Computed values

With AM05, we obtain for ZnCa3O (Pm-3m) (remark: without LO-TO splitting) a top optical phonon of 272 cm-1.
Calculations on AgFrF5 (C2/m) with r²SCAN yield a density of states within about 0.2 eV of the Fermi level of 0.074 states/eV per atom.
Calculations on MgCsBr3 (P63/mmc) (keeping the CsMgI3 lattice) with vdW-DF3-opt1 (remark: without LO-TO splitting) yield a top optical phonon of 283 cm-1.
With evGW0@r2SCAN, we obtain for ZnCaP (C2/m) (under uniaxial strain of +3% in the [010] direction, other dimensions fixed) a calculated band gap of 1.25 eV.
Calculations on Sc3Sb2S (P-3m1) with MACE-MPA-0 (machine-learned potential) yield an energy of formation of -1.20 eV/atom.
With r²SCAN, we obtain for BiTl2Ag3O6 (C2/m) (+1.6% (100) biaxial strain) an energy relative to the unstrained cell of 2.601 meV/atom and a mean in-plane stress, positive in tension of 1.570 GPa.
Calculations on Ga3RhCa (I4mm) with PBEsol yield a bulk modulus of 78 GPa.
With PBEsol, we obtain for B3As2Sb (Imm2) (+2.4% (010) biaxial strain) a volume of 15.6 Å³/atom.
With optPBE-vdW, we obtain for PtScMg (I4mm) (remark: without LO-TO splitting) a top optical phonon of 324 cm-1.
Calculations on Cs2LiIrO6 (Fm-3m) with PBEsol0 yield a calculated smallest direct gap of 2.154 eV.
Calculations on Ga7P2As5 (R3m) with r²SCAN (remark: doubtful) yield a lattice thermal conductivity along the c axis at 300 K of 29.16 W/(m K).
Calculations on ordered Zr0.5Ti0.5S3 (Pm) with HSE06+D3(BJ) (remark: without LO-TO splitting) yield a top optical phonon of 592 cm-1.
With r2SCAN0, we obtain for Al2InPAs2 (P3m1) a calculated smallest direct gap of 2.660 eV.
Calculations on RhSrKH6 (F-43m) (+3% (110) biaxial strain) with r2SCAN+D3(BJ)-ATM yield an energy relative to the unstrained cell of 4.957 meV/atom and a mean in-plane stress, positive in tension of 2.025 GPa.
With PBEsol+D3(BJ), we obtain for AlGa2P3 (P3m1) (+1% (0001) biaxial strain) a volume of 20.4 Å³/atom.
With GW (G0W0@r2SCAN), we obtain for CdMg5S6 (C2/m) a calculated band gap of 3.52 eV.
With HSE12, we obtain for NdCdMg2 (Fm-3m) a shear modulus (Hill average) of 24.34 GPa, a Young's modulus (Hill average) of 67.49 GPa, an elastic constant C11 of 120.5 GPa, an elastic constant C12 of 88.20 GPa, an elastic constant C44 of 32.03 GPa and a highest zone-centre vibration of the computed cell of 214.2 cm⁻¹.
With PBEsol, we obtain for Ga2S3 (Imm2) (-0.5% biaxial strain in the (001) plane) an energy relative to the unstrained cell of 0.358 meV/atom and a mean in-plane stress, positive in tension of -0.402 GPa.
With r²SCAN, we obtain for Zn2BaSiGe (Imm2) (keeping the BaZn2AlGe lattice) a mean distance to the nearest neighbour of 2.727 Å and a mean distance from the Si site to its 4 nearest neighbours of 2.595 Å.
With PBEsol, we obtain for RuTi2Ta (P4/mmm) (remark: without LO-TO splitting) a top optical phonon of 308 cm-1.
Calculations on NiPdCaP2 (I-4m2) with PBEsol yield a phonon-limited resistivity at 300 K of 16.7 μΩ cm.
With MACE-MPA-0 (machine-learned potential), we obtain for AuAgNb (P63/mmc) an energy of formation of 0.05 eV/atom.
Calculations on Hf2NbMo3 (R-3m) with PBEsol yield an elastic constant C33 of 295.9 GPa, an elastic constant C44 of 63.26 GPa, a Drude plasma energy (mean over directions) of 4.906 eV, a Drude plasma energy (in the basal plane) of 5.034 eV, a Drude plasma energy (along c) of 4.641 eV and a resistivity times mean free path, ρλ (mean over directions) of 12.11 10⁻¹⁶ Ω m².
With PBEsol, we obtain for Rb2AgBiCl6 (Fm-3m) a volume of 29.9 Å³/atom.